Q: What does DD-r²SCAN give for S on O's site in alpha-quartz GeO2 in P3121 (net spin 0 μB at charge +2 and 1 μB at charge +1, in a metastable form at charge +2) (remark: the same atoms are lower as another defect; a lower electronic state was found; other motions may carry the capture; one vibration describes it poorly; such barriers missed their lab check, and real ones can be far lower)?
A: The activation barrier for capture of an electron at charge +2, Marcus model is 0.53 eV.

Task: estimate the harmonic transition-state theory on optB88-vdW//rev-vdW-DF2 result for the reaction Ru(EtCp)2* → Ru(cyclo[C(CHCH3)CHCHCHCH])(EtCp)* + H* on Al-terminated RuAl(100) precovered with 2.5 CH3 per nm² (1.61 nm² cell) (remark: the same calculation in rev-vdW-DF2 missed its lab check on clean surfaces' barriers; any barrier to entering the layer is left out; may be too fast, as any rise to the separated fragments isn't counted).
Answer: log10 of the unblocked reaction probability per gas-surface encounter at 300 °C (no blocking by the layer) -5.5